Computed values

[r²SCAN] Mg2AsI (R-3m): formation energy per atom = -0.86 eV/atom
[r²SCAN+rVV10] KAs4O6(N3) (P6/mmm): formation energy per atom = -1.02 eV/atom